{"compound": "MgBi2Te4", "space_group": "R-3m", "system": "sheet, 2 layers", "method": "rVV10", "me* [m_e]": 0.09}
{"compound": "MgV2Cl6", "space_group": "C2/m", "system": "sheet, 1 layer", "method": "LDA", "remark": "not the ground state; doubtful", "me* [m_e]": 1.61}
{"compound": "LiH3Si2O6", "space_group": "No. 43", "method": "r2SCAN", "me* [m_e]": 0.51}
{"compound": "BaCaZnN2 (barium calcium zinc nitride)", "space_group": "No. 107", "method": "PBEsol", "remark": "doubtful", "me* [m_e]": 0.72}
{"compound": "Cs2PbF6 (cesium lead fluoride)", "space_group": "No. 164", "method": "LDA", "me* [m_e]": 1.04}
{"compound": "Ca3GeN3", "space_group": "No. 148", "method": "vdW-DF3-opt2", "me* [m_e]": 0.91}
{"compound": "AsSeCl", "space_group": "C2/m", "system": "sheet, 1 layer", "method": "r2SCAN+D3(BJ)", "me* [m_e]": 0.55}
{"compound": "Cs2NaLaBr4Cl2", "space_group": "No. 139", "method": "PBEsol+D3(BJ)", "me* [m_e]": 1.12}
{"compound": "HfNiSi (hafnium nickel silicide)", "space_group": "No. 166", "method": "HSE06", "me* [m_e]": 0.60}
{"compound": "CdAlInO4 (cadmium aluminum indium oxide)", "space_group": "No. 74", "method": "PBEsol", "me* [m_e]": 0.22}
{"compound": "Ca2Ti2SO5", "space_group": "No. 42", "method": "r2SCAN", "remark": "doubtful", "me* [m_e]": 2.03}
{"compound": "Mg6SiCTe2", "space_group": "No. 225", "method": "r2SCAN", "me* [m_e]": 0.32}
{"compound": "CaMgZn2Se4 (calcium magnesium zinc selenide)", "space_group": "No. 38", "method": "LDA", "me* [m_e]": 0.16}
{"compound": "AsSe2", "space_group": "No. 5", "method": "rVV10", "me* [m_e]": 0.28}
{"compound": "ScNbO4 (scandium niobium oxide)", "space_group": "No. 15", "method": "TASK", "me* [m_e]": 1.47}
{"compound": "LaY2Ga3N6 (lanthanum yttrium gallium nitride)", "space_group": "No. 5", "method": "vdW-DF", "me* [m_e]": 0.72}
{"compound": "ZrSnSiGeO8", "space_group": "No. 119", "method": "r2SCAN", "me* [m_e]": 0.43}
{"compound": "CrSeI", "space_group": "No. 11", "system": "sheet, number of layers: 1", "method": "HSE06", "me* [m_e]": 0.51}
{"compound": "ScAlO3 (scandium aluminum oxide)", "space_group": "No. 11", "method": "r2SCAN+rVV10", "me* [m_e]": 2.17}
{"compound": "ScOBr", "space_group": "No. 59", "system": "sheet, layer count 2", "method": "HSE06+D3(BJ)", "me* [m_e]": 1.05}
{"compound": "CdSnSCl2", "space_group": "No. 63", "method": "rVV10", "me* [m_e]": 0.44}
{"compound": "Cs3AgO (cesium silver oxide)", "space_group": "No. 194", "method": "vdW-DF-cx", "me* [m_e]": 0.51}
{"compound": "In3GaTe2S2", "space_group": "No. 6", "method": "r2SCAN+D3(BJ)", "me* [m_e]": 0.16}
{"compound": "Li2YLuS4 (lithium yttrium lutetium sulfide)", "space_group": "No. 119", "method": "LDA", "me* [m_e]": 0.34}
{"compound": "SrIn2Ge2O8", "space_group": "P-3", "method": "HLE17", "me* [m_e]": 0.49}
{"compound": "GaSiO3", "space_group": "No. 162", "method": "LAK", "me* [m_e]": 0.40}
{"compound": "BiInF6 (bismuth indium fluoride)", "space_group": "No. 148", "method": "PBEsol", "remark": "doubtful", "me* [m_e]": 0.65}
{"compound": "WMo2S6 (tungsten molybdenum sulfide)", "space_group": "No. 8", "method": "r2SCAN+D3(BJ)", "remark": "doubtful", "me* [m_e]": 0.59}
{"compound": "Zn3Cd3S2SeTe3", "space_group": "No. 8", "method": "PBEsol", "me* [m_e]": 0.08}
{"compound": "Mg5S3Te2", "space_group": "Immm", "method": "MS2", "remark": "doubtful", "me* [m_e]": 0.28}
{"compound": "Ca4HfPtO8 (calcium hafnium platinum oxide)", "space_group": "No. 10", "method": "LDA", "me* [m_e]": 1.27}
{"compound": "Al3GaS6 (aluminum gallium sulfide)", "space_group": "No. 8", "method": "vdW-DF2", "me* [m_e]": 0.39}